a collision-limit estimate on r2SCAN-D4//PBE0-D3(BJ) gives the gas-phase reaction GaHMe2 → GaHMe + Me (remark: not checked against measurements) a log10 of an upper bound on the high-pressure rate constant in s⁻¹ (200 °C) of -14.2, a log10 of an upper bound on the high-pressure rate constant in s⁻¹ (300 °C) of -8.5 and a log10 of an upper bound on the high-pressure rate constant in s⁻¹ (400 °C) of -4.5.

a collision-limit estimate on ωB97M-V//PBE0-D3(BJ) gives the gas-phase reaction Pt(dmamp)2 → Pt(dmamp) + dmamp (dmamp: 1-dimethylamino-2-methyl-2-propoxo) (remark: not checked against measurements) a log10 of an upper bound on the high-pressure rate constant in s⁻¹ (200 °C) of -33.9, a log10 of an upper bound on the high-pressure rate constant in s⁻¹ (300 °C) of -23.9 and a log10 of an upper bound on the high-pressure rate constant in s⁻¹ (400 °C) of -16.9.

a collision-limit estimate on PBE0-D3(BJ) predicts that the gas-phase reaction Rh(thd)3 → Rh(thd)2 + thd (thd: 2,2,6,6-tetramethyl-3,5-heptanedionato) (remark: not checked against measurements) has a log10 of an upper bound on the high-pressure rate constant in s⁻¹ (200 °C) of -10.1, a log10 of an upper bound on the high-pressure rate constant in s⁻¹ (300 °C) of -4.3 and a log10 of an upper bound on the high-pressure rate constant in s⁻¹ (400 °C) of -0.2.

a collision-limit estimate on ωB97M-V//PBE0-D3(BJ) gives the gas-phase reaction [In(NHMe)3]2 → 2 In(NHMe)3 (remark: not checked against measurements) a log10 of an upper bound on the high-pressure rate constant in s⁻¹ (200 °C) of -1.7, a log10 of an upper bound on the high-pressure rate constant in s⁻¹ (300 °C) of 2.1 and a log10 of an upper bound on the high-pressure rate constant in s⁻¹ (400 °C) of 4.8.

a collision-limit estimate on ωB97M(2)//PBE0-D3(BJ) gives the gas-phase reaction POCl3 → PCl3 + O (remark: not checked against measurements) a log10 of an upper bound on the high-pressure rate constant in s⁻¹ (200 °C) of -38.7, a log10 of an upper bound on the high-pressure rate constant in s⁻¹ (300 °C) of -28.9 and a log10 of an upper bound on the high-pressure rate constant in s⁻¹ (400 °C) of -22.0.

a collision-limit estimate on ωB97M-V//PBE0-D3(BJ) gives the gas-phase reaction IrCp(vtms)(CO) → IrCp(vtms) + CO (vtms: vinyltrimethylsilane) (remark: not checked against measurements) a log10 of an upper bound on the high-pressure rate constant in s⁻¹ (200 °C) of -4.5, a log10 of an upper bound on the high-pressure rate constant in s⁻¹ (300 °C) of -0.6 and a log10 of an upper bound on the high-pressure rate constant in s⁻¹ (400 °C) of 2.1.

a collision-limit estimate on PBE0-D3(BJ) predicts that the gas-phase reaction HfF4(NMe3) → HfF4 + NMe3 (remark: not checked against measurements) has a log10 of an upper bound on the high-pressure rate constant in s⁻¹ (200 °C) of 6.5, a log10 of an upper bound on the high-pressure rate constant in s⁻¹ (300 °C) of 8.6 and a log10 of an upper bound on the high-pressure rate constant in s⁻¹ (400 °C) of 10.0.

a collision-limit estimate on CCSD(T)//PBE0-D3(BJ) gives the gas-phase reaction YCp3(NH3) → YCp3 + NH3 (remark: not checked against measurements) a log10 of an upper bound on the high-pressure rate constant in s⁻¹ (200 °C) of 8.6, a log10 of an upper bound on the high-pressure rate constant in s⁻¹ (300 °C) of 10.0 and a log10 of an upper bound on the high-pressure rate constant in s⁻¹ (400 °C) of 10.9.